Crystal, Symmetry, System, Method, Remark, Result
MgO, "Fm-3m, no. 225", "pair made of a vacancy on the O sublattice and a Li-on-Mg substitution (VO–LiMg), lowest-energy configuration for each charge state", DFT (r2SCAN), not checked against measurements, "relaxation volume in charge state -1 with the Fermi level at the valence band maximum 2.3 Å3; relaxation volume for q = -1, E_F at the CBM -7.5 Å3; lowest (most negative or least positive) strain derivative of the formation energy among defect orientations, (001) biaxial tension, charge state -1, Fermi level at the valence band maximum -36 meV/%; biaxial strain coefficient of the defect formation energy ((001) plane, tensile positive), highest value over all orientations, charge state -1, Fermi energy at the valence-band edge -32 meV/%; strain derivative of the defect formation energy for uniaxial stress along [110] (tensile strain positive), charge state -1, E_F at the VBM, minimum over defect orientations -17 meV/%; formation energy change per unit tensile strain under [110] uniaxial stress, highest value over orientations, q = -1, E_F at the valence band maximum -15 meV/%"
α-Al2O3, -, "interstitial Si (Si_i), lowest-energy structure on the migration pathway", DFT (PBEsol), not checked against measurements, relaxation volume of the defect with charge 0 28.0 Å3
wurtzite GaN, "P63mc, no. 186", "interstitial Ar (Ar_i), lowest-energy structure on the migration pathway", DFT (r2SCAN), not checked against measurements, relaxation volume of the defect with charge 0 21.5 Å3
monoclinic HfO2, P21/c, "Au on Hf's site, in its lowest form at each charge", hybrid DFT (HSE06), not checked against measurements, "relaxation volume in charge state +2 with the Fermi level at the valence band maximum 0.8 Å3; relaxation volume for q = +2, E_F at the CBM 0.9 Å3"
2H-AlN, -, "N antisite on the Al site (NAl), lowest-energy configuration for each charge state", DD-r2SCAN, not checked against measurements, "relaxation volume of the defect with charge 0 -6.0 Å3; biaxial strain coefficient of the formation energy, (001) plane, tensile strain positive, charge state q = 0 65 meV/%; lowest slope of formation energy vs. tensile strain among defect orientations, uniaxial stress along [100], charge 0 -26 meV/%; strain derivative of the defect formation energy for uniaxial stress along [100] (tensile strain positive), charge state 0, maximum over defect orientations 122 meV/%"
Ru2Al3, "I4/mmm, no. 139", "N interstitial migration, at the top of the highest barrier on the 3D diffusion pathway, 2 Ru and 2 Al neighboring N", DFT (r2SCAN), "rough, from a coarse k-mesh", defect relaxation volume 12.2 Å3
HfZrO4, Pc, "interstitial N, an ordered alloy, in the lowest form on its migration path", DFT (PBEsol), a rival form or path lies close; not checked against measurements, "relaxation volume in charge state -3 with the Fermi level at the valence band maximum 10.0 Å3; relaxation volume for q = -3, E_F at the CBM 3.3 Å3"
L12 Al3Sc, -, Cu-on-Sc substitution (CuSc), DFT (PBEsol), not checked against measurements, "defect relaxation volume -3.3 Å3; minimum dE_f/dε over defect orientations for biaxial tensile strain in the (001) plane 24 meV/%; biaxial strain coefficient of the defect formation energy ((001) plane, tensile positive), highest value over all orientations 42 meV/%; rate of change of the formation energy with uniaxial-stress tensile strain along [100], lowest value over orientations 3 meV/%; strain derivative of the defect formation energy for uniaxial stress along [100] (tensile strain positive), maximum over defect orientations 17 meV/%"
hexagonal La2O3, -, "Si-on-La substitution (SiLa), lowest-energy configuration for each charge state", hybrid DFT (HSE06), not checked against measurements, "relaxation volume in charge state +1 with the Fermi level at the valence band maximum -1.0 Å3; relaxation volume for q = +1, E_F at the CBM -0.2 Å3; strain derivative of the defect formation energy, dE_f/dε, for biaxial tension in the (001) plane, q = +1, E_F at the VBM 250 meV/%; slope of defect formation energy vs. tensile strain, uniaxial stress along [100], charge +1, Fermi level at the valence band edge 42 meV/%"
3C-SiC, "F-43m, no. 216", "silicon–carbon divacancy (VSi–VC), lowest-energy configuration for each charge state", DFT (r2SCAN), not checked against measurements, "relaxation volume in charge state +1 with the Fermi level at the valence band maximum 0.4 Å3; relaxation volume for q = +1, E_F at the CBM 0.0 Å3; lowest (most negative or least positive) strain derivative of the formation energy among defect orientations, (001) biaxial tension, charge state +1, Fermi level at the valence band maximum -26 meV/%; biaxial strain coefficient of the defect formation energy ((001) plane, tensile positive), highest value over all orientations, charge state +1, Fermi energy at the valence-band edge 1 meV/%; strain derivative of the defect formation energy for uniaxial stress along [110] (tensile strain positive), charge state +1, E_F at the VBM, minimum over defect orientations -36 meV/%; formation energy change per unit tensile strain under [110] uniaxial stress, highest value over orientations, q = +1, E_F at the valence band maximum 37 meV/%"
beta-Ga2O3, C2/m, "Si on Ga's site next to interstitial O, in its lowest form at each charge", DD-r2SCAN, not checked against measurements, "relaxation volume in charge state -1 with the Fermi level at the valence band maximum 6.0 Å3; relaxation volume for q = -1, E_F at the CBM -1.2 Å3; strain derivative of the defect formation energy, dE_f/dε, for biaxial tension in the (001) plane, q = -1, E_F at the VBM -121 meV/%; slope of defect formation energy vs. tensile strain, uniaxial stress along [100], charge -1, Fermi level at the valence band edge -3 meV/%"
cubic BN, -, "Be-on-B substitution (BeB), lowest-energy configuration for each charge state", DD-r2SCAN, not checked against measurements, "relaxation volume in charge state -1 with the Fermi level at the valence band maximum 2.7 Å3; relaxation volume for q = -1, E_F at the CBM 2.1 Å3; strain derivative of the defect formation energy, dE_f/dε, for biaxial tension in the (001) plane, q = -1, E_F at the VBM -109 meV/%; slope of defect formation energy vs. tensile strain, uniaxial stress along [110], charge -1, Fermi level at the valence band edge -55 meV/%"
Ru, "P63/mmc, no. 194", "vacancy-trapped carbon, C coordinated by 5 Ru", DFT (r2SCAN), "rough, from a coarse k-mesh", defect relaxation volume 1.4 Å3
HfSiO4, "I41/amd, no. 141", "B-on-Si substitution (BSi), lowest-energy configuration for each charge state", DD-r2SCAN, not checked against measurements, relaxation volume of the defect with charge 0 -5.3 Å3
zinc blende SiGe, -, "pair made of interstitial H and a C-on-Si substitution (H_i–C_Si), ordered alloy, lowest-energy configuration for each charge state", DFT (r2SCAN), not checked against measurements, "relaxation volume of the defect with charge 0 -7.5 Å3; biaxial strain coefficient of the formation energy, (001) plane, tensile strain positive, charge state q = 0 51 meV/%; lowest slope of formation energy vs. tensile strain among defect orientations, uniaxial stress along [110], charge 0 -26 meV/%; strain derivative of the defect formation energy for uniaxial stress along [110] (tensile strain positive), charge state 0, maximum over defect orientations 76 meV/%"
beta-Si3N4, -, "interstitial Ag (Ag_i), lowest-energy structure on the migration pathway", DFT (PBEsol), not checked against measurements, "relaxation volume in charge state +1 with the Fermi level at the valence band maximum 3.7 Å3; relaxation volume for q = +1, E_F at the CBM 5.8 Å3"
monoclinic ZrO2, "P21/c, no. 14", "Ru-on-Zr substitution (RuZr), lowest-energy configuration for each charge state", DFT (r2SCAN), not checked against measurements, "relaxation volume in charge state +1 with the Fermi level at the valence band maximum -2.7 Å3; relaxation volume for q = +1, E_F at the CBM -2.5 Å3"
bixbyite In2O3, -, "vanadium-on-In substitution, lowest-energy configuration for each charge state", DD-r2SCAN, not checked against measurements, "relaxation volume in charge state +2 with the Fermi level at the valence band maximum -6.0 Å3; relaxation volume for q = +2, E_F at the CBM 5.4 Å3; lowest (most negative or least positive) strain derivative of the formation energy among defect orientations, (001) biaxial tension, charge state +2, Fermi level at the valence band maximum 42 meV/%; biaxial strain coefficient of the defect formation energy ((001) plane, tensile positive), highest value over all orientations, charge state +2, Fermi energy at the valence-band edge 86 meV/%; strain derivative of the defect formation energy for uniaxial stress along [110] (tensile strain positive), charge state +2, E_F at the VBM, minimum over defect orientations -10 meV/%; formation energy change per unit tensile strain under [110] uniaxial stress, highest value over orientations, q = +2, E_F at the valence band maximum 39 meV/%"
diamond cubic Si, "Fd-3m, no. 227", "interstitial Mn (Mn_i), lowest-energy configuration for each charge state", DD-r2SCAN, -, "relaxation volume in charge state +1 with the Fermi level at the valence band maximum 6.5 Å3; relaxation volume for q = +1, E_F at the CBM 3.7 Å3; strain derivative of the defect formation energy, dE_f/dε, for biaxial tension in the (001) plane, q = +1, E_F at the VBM -51 meV/%; strain derivative of the defect formation energy for uniaxial stress along [110] (tensile strain positive), charge state +1, E_F at the VBM, minimum over defect orientations -27 meV/%; formation energy change per unit tensile strain under [110] uniaxial stress, highest value over orientations, q = +1, E_F at the valence band maximum -21 meV/%"
Ag, "Fm-3m, no. 225", interstitial B (B_i), DFT (r2SCAN), -, relaxation volume in a 216-site supercell 11.3 Å3; nearest defect atom–Ag distance 2.18 Å; Bader charge of the B defect atom -0.02 e
cubic Y2O3, -, "pair made of a F-on-O substitution and a F-on-O substitution (FO–FO), lowest-energy configuration for each charge state", DD-r2SCAN, not checked against measurements, "relaxation volume of the defect with charge 0 5.1 Å3; lowest (most negative or least positive) strain derivative of the formation energy among defect orientations, (001) biaxial tension, q = 0 -64 meV/%; maximum dE_f/dε over defect orientations for biaxial tensile strain in the (001) plane, charge state 0 -38 meV/%; lowest slope of formation energy vs. tensile strain among defect orientations, uniaxial stress along [110], charge 0 -33 meV/%; strain derivative of the defect formation energy for uniaxial stress along [110] (tensile strain positive), charge state 0, maximum over defect orientations -8 meV/%"
zinc blende InP, -, "native P interstitial (P_i), lowest-energy configuration for each charge state", DD-r2SCAN, -, "relaxation volume of the defect with charge 0 23.4 Å3; lowest (most negative or least positive) strain derivative of the formation energy among defect orientations, (001) biaxial tension, q = 0 -109 meV/%; maximum dE_f/dε over defect orientations for biaxial tensile strain in the (001) plane, charge state 0 -66 meV/%; lowest slope of formation energy vs. tensile strain among defect orientations, uniaxial stress along [110], charge 0 -81 meV/%; strain derivative of the defect formation energy for uniaxial stress along [110] (tensile strain positive), charge state 0, maximum over defect orientations 6 meV/%"
wurtzite ZnO, -, "pair made of interstitial H and a Cu-on-Zn substitution (H_i–Cu_Zn), lowest-energy configuration for each charge state", DFT (r2SCAN), not checked against measurements, "relaxation volume of the defect with charge 0 6.2 Å3; biaxial strain coefficient of the formation energy, (001) plane, tensile strain positive, charge state q = 0 -103 meV/%; lowest slope of formation energy vs. tensile strain among defect orientations, uniaxial stress along [100], charge 0 -30 meV/%; strain derivative of the defect formation energy for uniaxial stress along [100] (tensile strain positive), charge state 0, maximum over defect orientations -20 meV/%"
CuAl, C2/m, "Si on Cu's site, the 4i Cu site whose nearest neighbor is Al at 2.38 Å, cell with β = 125°", DFT (r2SCAN), -, "relaxation volume in a 240-site supercell 4.1 Å3; nearest defect atom–Cu distance 2.42 Å; Si defect-atom offset from the site center, Δr 0.06 Å; Bader charge of the Si defect atom -1.81 e"
B20 CoSi, -, S-on-Co substitution (SCo), DFT (r2SCAN), not checked against measurements, "defect relaxation volume 9.7 Å3; minimum dE_f/dε over defect orientations for biaxial tensile strain in the (001) plane -207 meV/%; biaxial strain coefficient of the defect formation energy ((001) plane, tensile positive), highest value over all orientations -166 meV/%; rate of change of the formation energy with uniaxial-stress tensile strain along [100], lowest value over orientations -80 meV/%; strain derivative of the defect formation energy for uniaxial stress along [100] (tensile strain positive), maximum over defect orientations -50 meV/%"
α-MoSi2, I4/mmm, Sn on Si's site, DFT (PBEsol), not checked against measurements, "defect relaxation volume 9.0 Å3; slope of the defect formation energy versus biaxial strain in the (001) plane (tensile positive) -173 meV/%; dE_f/dε (uniaxial stress ∥ [100], tensile ε > 0) -64 meV/%"
bcc Mo, -, "Cr–vacancy pair (VMo–CrMo), lowest-energy structure on the migration pathway", DFT (PBEsol), a rival form or path lies close; this method missed its lab check, defect relaxation volume -9.6 Å3
ZrSi, "Cmcm, no. 63", vacancy on the Zr sublattice (VZr), DFT (r2SCAN), -, relaxation volume in a 192-site supercell -2.4 Å3; vacancy-to-nearest-Si distance 2.64 Å
InGaZnO4, "P2/m, no. 10", "Zn antisite on the Ga site (ZnGa), no cation disorder, lowest-energy defect geometry at each charge", hybrid DFT (HSE06), not checked against measurements, "relaxation volume in charge state -1 with the Fermi level at the valence band maximum 2.0 Å3; relaxation volume for q = -1, E_F at the CBM -1.7 Å3; strain derivative of the defect formation energy, dE_f/dε, for biaxial tension in the (001) plane, q = -1, E_F at the VBM -86 meV/%; slope of defect formation energy vs. tensile strain, uniaxial stress along [100], charge -1, Fermi level at the valence band edge -11 meV/%"
sinoite (Si2N2O), -, "O antisite on the N site (ON), lowest-energy configuration for each charge state", hybrid DFT (HSE06), not checked against measurements, "relaxation volume in charge state -1 with the Fermi level at the valence band maximum 1.4 Å3; relaxation volume for q = -1, E_F at the CBM -7.9 Å3; strain derivative of the defect formation energy, dE_f/dε, for biaxial tension in the (001) plane, q = -1, E_F at the VBM -130 meV/%; slope of defect formation energy vs. tensile strain, uniaxial stress along [100], charge -1, Fermi level at the valence band edge -48 meV/%"